Calculated properties

[SCAN] Co2TiP2 (space group #164) (remark: doubtful: the average over energy may be far from the value at the Fermi level itself, and can even change the other way): electronic density of states near the Fermi level (within about 0.4 eV) = 0.678 states/eV per atom
[vdW-DF3-opt1] Ag2B (space group #194): average volume per atom = 13.9 Å3/atom
[PBEsol] Mg2CaS3 (space group #164): CBM effective mass = 0.47 m₀
[PBEsol] Nb3TaTiMo2 (space group R-3m), 2 + 2 superlattice: electronic density of states near the Fermi level (within about 0.4 eV) = 1.065 states/eV per atom
[r2SCAN] GaPdZr (space group #194): K0 = 139 GPa
[HSE06+BSE] Ba2MoWO8 (space group P2/c), 2 + 2 superlattice: exciton binding energy (lowest direct state) = 2.073 eV, energy of the first bright exciton = 4.499 eV, index of refraction n at a wavelength of 589 nm accounting for electron-hole attraction = 1.949
[MS0] In2SeSH2 (space group #6), 2:2 superlattice (remark: doubtful: it includes the strain energy of another functional's geometry): E_f = -0.37 eV per atom
[PBEsol] magnesium zirconium trioxide (space group #161) (remark: doubtful): CBM effective mass = 1.67 m₀